Task: estimate the v2-sregTM result for a (001) thin film of ScTi3 (about 9 Å thick ({0001} on the underlying hexagonal axes), with La for the outermost Sc).
Answer: density of states within about 0.2 eV of the Fermi level 1.194 states/eV per atom

Q: What does SG4 give for Ti4InSnC2 in No. 187?
A: The density of states within about 0.2 eV of the Fermi level is 0.385 states/eV per atom.

Q: What does r2SCAN give for the Rh3Sn (10-10) surface in No. 194 (9.6 Å film)?
A: The density of states within about 0.2 eV of the Fermi level is 0.804 states/eV per atom.

Q: What does MS1 give for the Pt2GaSi (001) surface in No. 11 (18.7 Å film)?
A: The density of states within about 0.2 eV of the Fermi level is 0.302 states/eV per atom.

Task: estimate the r2SCAN+rVV10 result for a two-dimensional crystal of ZrVTe4 in No. 10 (1 layer) (remark: doubtful).
Answer: density of states within about 0.2 eV of the Fermi level 0.362 states/eV per atom and spin polarisation near the Fermi level 49.67 %

Task: estimate the PBEsol result for the Pd6Ge2As (10-10) surface in No. 189 (17.8 Å film).
Answer: density of states within about 0.2 eV of the Fermi level 0.238 states/eV per atom

Q: What does HISS give for a (001) film of Hf2IrPd (about 9 Å thick (on the ordered crystal's own axes), with Rh for the outermost Ir)?
A: The density of states within about 0.2 eV of the Fermi level is 0.520 states/eV per atom.

Q: What does PBEsol give for the (010) surface of CrPtNi3 in C2/m (7.2 Å film)?
A: The density of states within about 0.2 eV of the Fermi level is 1.612 states/eV per atom.

Task: estimate the r2SCAN result for the Co3AuSn2 (10-10) surface in No. 164 (7.5 Å film).
Answer: density of states within about 0.2 eV of the Fermi level 0.453 states/eV per atom, spin polarisation near the Fermi level -19.93 % and largest spin moment on one atom 2.099 μB

Task: estimate the optB86b-vdW result for a (0001) thin film of RuIr2Co2 (about 10 Å thick (on the ordered crystal's own axes)).
Answer: density of states within about 0.2 eV of the Fermi level 1.512 states/eV per atom, spin polarisation near the Fermi level -6.10 % and largest spin moment on one atom 1.104 μB

Task: estimate the HSE06 result for a (100) thin film of Sc2Te (about 8 Å thick, with In for the outermost Sc).
Answer: density of states within about 0.2 eV of the Fermi level 0.422 states/eV per atom

Task: estimate the LDA result for a (100) film of Rh2AgSn2 (about 11 Å thick (on the ordered crystal's own axes), with Pd for the outermost Rh).
Answer: density of states within about 0.2 eV of the Fermi level 0.518 states/eV per atom

Q: What does HISS give for Hf4GeC2Bi in No. 187?
A: The density of states within about 0.2 eV of the Fermi level is 0.337 states/eV per atom.

Q: What does r2SCAN+SOC give for the Mo2BC (001) surface in No. 63 (9.1 Å film)?
A: The density of states within about 0.2 eV of the Fermi level is 0.485 states/eV per atom.

Task: estimate the r2SCAN+SOC result for the IrPt (001) surface in No. 141 (3.9 Å film) (remark: doubtful).
Answer: density of states within about 0.2 eV of the Fermi level 1.398 states/eV per atom

Task: estimate the r2SCAN result for a (100) film of Ti2Pt2In (about 7 Å thick (on the ordered crystal's own axes), with Pd for the outermost Pt).
Answer: density of states within about 0.2 eV of the Fermi level 0.960 states/eV per atom

Task: estimate the r2SCAN result for a (101) thin film of TiHg (about 14 Å thick, with Cd for the outermost Hg).
Answer: density of states within about 0.2 eV of the Fermi level 0.644 states/eV per atom, spin polarisation near the Fermi level 26.72 % and largest spin moment on one atom 1.149 μB

Task: estimate the r2SCAN result for the V5Ir (100) surface in No. 65 (8.5 Å film).
Answer: density of states within about 0.2 eV of the Fermi level 0.915 states/eV per atom

Q: What does PBEsol give for a (11-20) thin film of Ti2InN (about 9 Å thick (on the ordered crystal's own axes))?
A: The density of states within about 0.2 eV of the Fermi level is 0.576 states/eV per atom.

Task: estimate the PBEsol result for the (10-10) surface of MgYNi2Ga2 in P-3m1 (14.4 Å film).
Answer: density of states within about 0.2 eV of the Fermi level 0.660 states/eV per atom

Q: What does PBEsol give for La2Rh2In in No. 127 (remark: doubtful)?
A: The density of states within about 0.2 eV of the Fermi level is 0.581 states/eV per atom.

Task: estimate the HSE06 result for the Sr2AlO4 (100) surface in No. 139 (9.4 Å film).
Answer: density of states within about 0.2 eV of the Fermi level 0.571 states/eV per atom

Task: estimate the PBEsol result for Rb2NaHgF6 in I4/m.
Answer: density of states within about 0.2 eV of the Fermi level 0.838 states/eV per atom, shear modulus (Hill average) 8.11 GPa, Young's modulus (Hill average) 22.69 GPa, elastic constant C11 50.94 GPa, elastic constant C12 26.17 GPa and elastic constant C13 33.89 GPa

Q: What does r2SCAN give for the Sc2O (101) surface in No. 141 (11.9 Å film)?
A: The density of states within about 0.2 eV of the Fermi level is 0.818 states/eV per atom.

Q: What does HSE12s give for Ti4FePd3 in No. 123?
A: The density of states within about 0.2 eV of the Fermi level is 0.662 states/eV per atom.

Q: What does r2SCAN+D3(BJ)-ATM give for Ti2Ta2Ru3Cu in No. 160?
A: The density of states within about 0.2 eV of the Fermi level is 0.541 states/eV per atom.

Task: estimate the HISS result for V2RhPt3 in No. 25.
Answer: density of states within about 0.2 eV of the Fermi level 0.520 states/eV per atom

Q: What does LDA give for the (100) surface of Pt2GeSn in Pmmn (7.9 Å film) (remark: doubtful)?
A: The density of states within about 0.2 eV of the Fermi level is 0.486 states/eV per atom.

Q: What does PBEsol give for the Sc6Sn2O (0001) surface in No. 164 (5.1 Å film)?
A: The density of states within about 0.2 eV of the Fermi level is 1.436 states/eV per atom.

Task: estimate the WC result for the ScHfCu (100) surface in No. 129 (6.3 Å film).
Answer: density of states within about 0.2 eV of the Fermi level 1.360 states/eV per atom

Q: What does SCAN+rVV10 give for the Ti3Al7 (110) surface in No. 12 (11.2 Å film)?
A: The density of states within about 0.2 eV of the Fermi level is 0.462 states/eV per atom.

Q: What does HSE12s give for Mg2B in C2/m?
A: The density of states within about 0.2 eV of the Fermi level is 0.276 states/eV per atom.